DFT results

Crystal, Symmetry, Case, Theory, Result
Mo1 Nb1 W3, #42, under uniaxial strain of +2% in the [010] direction, MACE-MPA-0 (machine-learned potential), volume 16 Å³/atom
As1 Cu1 P1 Sr2, #36, -, SevenNet-0 (machine-learned potential), lowest optical phonon at the zone centre (negative if imaginary) 46.05 cm⁻¹
PbZrSn2O7, P21/m, -, r2SCAN+rVV10, computed band gap 2.8 eV
Cu4 Ge1 Mg2 S6 Se2 Si1, #8, under an applied pressure of 10 GPa, DFT-HSE06, computed band gap 2.5 eV
Rb2Cd2PBi, P4mm, -, DFT-PBEsol, bulk modulus 23 GPa
Ag1 Rh7, #225, -, GFN1-xTB (tight binding), volume 15 Å³/atom
As1 Ge1 Rh2, #26, -, DFT-HSE06, volume 15 Å³/atom
Pd1 S1 Sn1, #29, -, BEEF-vdW, formation energy -0.5 eV/atom
Nb1 Pt2 W1, #65, -, BEEF-vdW, volume 16 Å³/atom
CoPt12Ni3, P4/mmm, -, MACE-MPA-0 (machine-learned potential), volume 15 Å³/atom
Fe2 Ni3 Pt5, #12, "under uniaxial strain of +2% in the [010] direction, other dimensions fixed", EAM (force field), "energy relative to the unstrained cell 4.114 meV/atom; uniaxial stress, positive in tension 5.181 GPa"
C1 S14, #166, -, r2SCANh, computed smallest direct gap 3.596 eV
CF₄ phase II, -, under an applied pressure of 4 GPa, r2SCAN+D3(BJ)-ATM, computed band gap 11.1 eV
SrBi2PbO6, R3, -, SCAN, volume 16 Å³/atom
C1 Gd2 N2 O2, #164, +1.6% biaxial strain parallel to (0001), DFT-HSE06, net magnetic moment 2.0 μB/atom
C14 Laves phase TiCr₂, -, "-3% (0001) biaxial strain, out-of-plane dimension fixed", optB88-vdW, computed band gap 0.0 eV